When AlMe2Cl adsorbed on α-cristobalite SiO2(101) with 4.9 Si-CH3 per nm² (not dissociated, surface concentration 0.61E14 cm-2) is calculated with r2SCAN+rVV10, the surface distortion energy is 0.59 eV, the adsorbate preparation energy is 0.43 eV, the adsorbate-surface interaction energy relative to the deformed fragments is -1.47 eV and the nonlocal dispersion component of E_ads is -0.41 eV.